We ran LAK on r2SCAN geometries on an O atom (bonded to 1 In and 2 Ga; 3.65 Å from the defect) at interstitial H (charge -1; as a hydroxyl; nearest metals Ga at 2.4 Å, Zn at 2.6 Å, In at 2.8 Å, In at 2.9 Å and Ga at 3.2 Å) in a-In–Ga–Zn–O with cation ratio In:Ga:Zn = 1:4:1 (remark: such values missed their lab check; a learned potential made the glass; metals trap two of the electrons, and in HSE06 such forms are almost never as stable as charge +1) and found that its ¹⁷O C_Q is 4.30 MHz.
When an O atom (bonded to 2 Ga and 1 Zn; 3.05 Å from the defect) at an O vacancy (charge 0; the missing O was bonded to 2 Ga and 3 Zn; nearest metals Zn at 1.7 Å, Ga at 1.7 Å, Ga at 2.3 Å, Zn at 2.4 Å and Zn at 2.5 Å) in low-density a-InGaZnO4 (ρ = 5.53 g/cm³) is calculated with LAK on r2SCAN geometries (remark: such values missed their lab check; a learned potential made the glass), the ¹⁷O C_Q is 4.23 MHz.
We ran HSE06 on r2SCAN geometries on an O atom (bonded to 3 Ga; 3.10 Å from the defect) at an O vacancy (charge +2; the missing O was bonded to 3 Ga; nearest metals Ga at 2.1 Å, Ga at 2.1 Å, Ga at 2.3 Å, Ga at 2.7 Å and Ga at 3.1 Å) in amorphous Ga2O3 (remark: such values missed their lab check; a learned potential made the glass) and found that its ¹⁷O C_Q is 4.02 MHz.
When an O atom (neighbours Ga at 1.92 Å (which has 4 O), Ga at 1.99 Å (4 O), In at 2.10 Å (5 O), Zn at 2.32 Å (4 O); 3.8 Å from the defect) at an O vacancy (charge +2; the missing O was bonded to 2 Ga and 1 Zn; nearest metals Zn at 1.9 Å, Ga at 2.2 Å, Zn at 2.5 Å, Zn at 2.6 Å and Ga at 2.9 Å) in amorphous In-Ga-Zn oxide (In:Ga:Zn = 1:1:2) is calculated with HSE06 on r2SCAN geometries (remark: such values missed their lab check; a learned potential made the glass; includes a lasting rearrangement of the glass), the ¹⁷O C_Q is 2.98 MHz and the electric field gradient asymmetry parameter is 0.41.
We ran LAK on r2SCAN geometries on an O atom (bonded to 3 In and 1 Zn; 3.33 Å from the defect) at interstitial H (charge +1; as a hydroxyl; nearest metals In at 2.6 Å, In at 2.7 Å, In at 2.7 Å, In at 2.8 Å and In at 3.0 Å) in amorphous ternary oxide containing indium and zinc in a mole ratio of 5 to 1 (remark: such values missed their lab check; a learned potential made the glass) and found that its ¹⁷O C_Q is 3.46 MHz.
We ran HSE06 on r2SCAN geometries on an O atom (bonded to 2 Ga and 1 Zn; to 1 In and 2 Ga without the defect; 1.88 Å from the defect) at interstitial H (charge -1; as a hydroxyl; nearest metals Zn at 2.2 Å, In at 2.5 Å, In at 2.7 Å, Ga at 3.3 Å and Ga at 3.3 Å) in a-In–Ga–Zn–O with cation ratio In:Ga:Zn = 3:1:2 (remark: such values missed their lab check; a learned potential made the glass; the structure isn't a minimum in HSE06; it may ionize in a larger cell; metals trap two of the electrons, and in HSE06 such forms are almost never as stable as charge +1; includes a lasting rearrangement of the glass) and found that its ¹⁷O C_Q is 4.34 MHz.
We ran HSE06 on r2SCAN geometries on an O atom (bonded to 4 Zn; 3.17 Å from the defect) at an O vacancy (charge 0; the missing O was bonded to 1 Ga and 2 Zn; nearest metals Ga at 1.6 Å, Zn at 1.7 Å, Zn at 2.4 Å, Zn at 2.8 Å and Zn at 2.8 Å) in amorphous Ga-Zn oxide (Ga:Zn = 1:5) (remark: such values missed their lab check; a learned potential made the glass) and found that its ¹⁷O C_Q is -2.57 MHz.
When an O atom (bonded to 1 Ga and 3 Zn; 3.54 Å from the defect) at an O vacancy holding one H (charge -1; as H on metal; the missing O was bonded to 1 In and 2 Ga; nearest metals Ga at 1.8 Å, Ga at 2.0 Å, Ga at 2.8 Å, In at 3.0 Å and Zn at 3.3 Å) in a-In–Ga–Zn–O with cation ratio In:Ga:Zn = 1:3:2 is calculated with HSE06 on r2SCAN geometries (remark: such values missed their lab check; a learned potential made the glass; metals trap two of the electrons, and in HSE06 such forms are almost never as stable as charge +1; includes a lasting rearrangement of the glass), the ¹⁷O C_Q is 3.02 MHz.
When an O atom (bonded to 3 Zn; 3.41 Å from the defect) at an O vacancy (charge 0; the missing O was bonded to 2 Ga and 2 Zn; nearest metals Ga at 1.4 Å, Ga at 1.6 Å, Zn at 2.1 Å, Zn at 2.5 Å and Zn at 3.3 Å) in a-In–Ga–Zn–O with cation ratio In:Ga:Zn = 1:3:6 is calculated with HSE06 on r2SCAN geometries (remark: such values missed their lab check; a learned potential made the glass), the ¹⁷O C_Q is 4.56 MHz.
We ran DFT-r2SCAN on an O atom (bonded to 2 In and 1 Zn; 3.92 Å from the defect) at an O vacancy holding two H (charge +2; as one H on metal and a hydroxyl; the missing O was bonded to 1 In, 1 Ga and 2 Zn; nearest metals Ga at 1.8 Å, Zn at 2.1 Å, In at 2.5 Å, Zn at 2.9 Å and Zn at 3.5 Å) in a-In–Ga–Zn–O with cation ratio In:Ga:Zn = 4:2:3 (remark: such values missed their lab check; a learned potential made the glass) and found that its ¹⁷O C_Q is 5.42 MHz and its electric field gradient asymmetry parameter is 0.38.
When an O atom (bonded to 2 In and 2 Zn at 1.92 to 2.49 Å) in amorphous ternary oxide containing indium and zinc in a mole ratio of 1 to 1 (defect-free, quenched sample 3) is calculated with r2SCAN with semicore states (remark: such values missed their lab check; a learned potential made the glass), the ¹⁷O C_Q is 1.51 MHz.
We ran DFT-r2SCAN on an O atom (bonded to 1 In, 1 Ga and 2 Zn at 1.92 to 2.18 Å) in amorphous In-Ga-Zn oxide (In:Ga:Zn = 5:1:6) (defect-free, quenched sample 3) (remark: such values missed their lab check; a learned potential made the glass) and found that its ¹⁷O C_Q is 1.24 MHz and its electric field gradient asymmetry parameter is 0.68.
We ran DFT-r2SCAN on an O atom (bonded to 4 In; 2.75 Å from the defect) at an O vacancy holding one H (charge +1; as H on metal; the missing O was bonded to 1 In and 3 Zn; nearest metals Zn at 2.0 Å, Zn at 2.1 Å, Zn at 2.4 Å, In at 2.5 Å and In at 3.0 Å) in a-In–Ga–Zn–O with cation ratio In:Ga:Zn = 3:1:1 (remark: such values missed their lab check; a learned potential made the glass; the sign means little, as η is near 1) and found that its ¹⁷O C_Q is 1.41 MHz and its electric field gradient asymmetry parameter is 0.93.
When an O atom (bonded to 2 In, 1 Ga and 1 Zn at 1.87 to 2.31 Å) in a-In–Ga–Zn–O with cation ratio In:Ga:Zn = 2:3:1 (defect-free, quenched sample 1) is calculated with r2SCAN with semicore states (remark: such values missed their lab check; a learned potential made the glass), the ¹⁷O C_Q is 3.24 MHz.
We ran DFT-r2SCAN on an O atom (bonded to 2 In and 2 Zn at 2.01 to 2.15 Å) in amorphous ternary oxide containing indium and zinc in a mole ratio of 1 to 3 (defect-free, quenched sample 4) (remark: such values missed their lab check; a learned potential made the glass) and found that its ¹⁷O C_Q is -1.54 MHz and its electric field gradient asymmetry parameter is 0.54.
We ran LAK on r2SCAN geometries on an O atom (bonded to 2 In and 2 Ga; 2.95 Å from the defect) at interstitial H (charge -1; as H on metal; nearest metals Zn at 1.7 Å, Ga at 1.9 Å, Ga at 2.5 Å, Ga at 2.8 Å and Zn at 3.1 Å) in amorphous In-Ga-Zn oxide (In:Ga:Zn = 1:2:1) (remark: such values missed their lab check; a learned potential made the glass; usually not the lowest form at this charge; includes a lasting rearrangement of the glass) and found that its ¹⁷O C_Q is 2.90 MHz.
We ran r2SCAN with semicore states on an O atom (bonded to 3 In and 1 Ga at 2.10 to 2.25 Å) in a-In–Ga–Zn–O with cation ratio In:Ga:Zn = 2:1:1 (defect-free, quenched sample 2) (remark: such values missed their lab check; a learned potential made the glass) and found that its ¹⁷O C_Q is 1.89 MHz.
We ran LAK on r2SCAN geometries on an O atom (bonded to 4 In; 3.07 Å from the defect) at interstitial H (charge -1; as H on metal; nearest metals In at 1.9 Å, In at 2.0 Å, In at 2.9 Å, In at 3.1 Å and In at 3.1 Å) in amorphous In2O3 (remark: such values missed their lab check; a learned potential made the glass; usually not the lowest form at this charge) and found that its ¹⁷O C_Q is -2.03 MHz.
When an O atom (bonded to 4 In; 3.56 Å from the defect) at interstitial H (charge +1; as a hydroxyl; nearest metals In at 2.6 Å, In at 2.7 Å, In at 2.8 Å, Ga at 2.9 Å and In at 3.5 Å) in amorphous ternary oxide containing indium and gallium in a mole ratio of 3 to 1 is calculated with HSE06 on r2SCAN geometries (remark: such values missed their lab check; a learned potential made the glass), the ¹⁷O C_Q is 3.00 MHz.
We ran LAK on r2SCAN geometries on an O atom (bonded to 3 In and 1 Ga at 1.87 to 2.41 Å) in amorphous ternary oxide containing indium and gallium in a mole ratio of 1 to 1 (defect-free, quenched sample 1) (remark: such values missed their lab check; a learned potential made the glass) and found that its ¹⁷O C_Q is -1.99 MHz.
When an O atom (bonded to 3 In and 1 Ga at 1.97 to 2.26 Å) in a-In–Ga–Zn–O with cation ratio In:Ga:Zn = 10:1:1 (defect-free, quenched sample 3) is calculated with LAK on r2SCAN geometries (remark: such values missed their lab check; a learned potential made the glass), the ¹⁷O C_Q is 1.53 MHz.
When an O atom (bonded to 1 In and 3 Zn at 1.99 to 2.15 Å) in a-In–Ga–Zn–O with cation ratio In:Ga:Zn = 1:1:4 (defect-free, quenched sample 1) is calculated with HSE06 on r2SCAN geometries (remark: such values missed their lab check; a learned potential made the glass; the sign means little, as η is near 1), the ¹⁷O C_Q is -1.90 MHz.
We ran DFT-r2SCAN on an O atom (bonded to 3 In and 1 Ga; 3.12 Å from the defect) at interstitial H (charge -1; as a hydroxyl; nearest metals In at 2.3 Å, Zn at 2.4 Å, In at 2.5 Å, Zn at 2.5 Å and In at 2.7 Å) in a-In–Ga–Zn–O with cation ratio In:Ga:Zn = 4:1:1 (remark: such values missed their lab check; a learned potential made the glass; it may ionize in a larger cell; metals trap two of the electrons, and in HSE06 such forms are almost never as stable as charge +1) and found that its ¹⁷O C_Q is -3.34 MHz and its electric field gradient asymmetry parameter is 0.85.
We ran r2SCAN with semicore states on an O atom (bonded to 2 Ga and 1 Zn at 1.83 to 1.93 Å) in a-In–Ga–Zn–O with cation ratio In:Ga:Zn = 2:2:1 (defect-free, quenched sample 6) (remark: such values missed their lab check; a learned potential made the glass) and found that its ¹⁷O C_Q is 5.78 MHz.